When a neutral Th vacancy in RaThN2 (P63/mmc) (32-atom cell) is calculated with r2SCAN+D3(BJ)-ATM, the net spin moment of the cell is 4 μB and the largest spin moment on one atom is 0.537 μB. When a neutral vacant Sn site (Va_Sn) (site 1 of 3) in HfSn₃S₈ (Pm, no. 6) (24-atom simulation cell) is calculated with EV93, the net spin moment of the cell is 0.071 μB and the largest spin moment on one atom is 0.011 μB. We ran r2SCAN+D3(BJ)-ATM on a neutral vacant P site (Va_P) (site 1 of 2) in Ga₃NPAs (P3m1, no. 156) (48-atom simulation cell) (remark: doubtful: the moment doesn't fit the electron count, so bands are partly filled on this k-mesh) and found that its net spin moment of the cell is 1.178 μB and its largest spin moment on one atom is 0.114 μB. When Hf substituting for Nb in Ca2LaNbO6 (R3) (1 in 4) is calculated with HSE06, the net spin moment of the cell is 1 μB and the largest spin moment on one atom is 0.258 μB.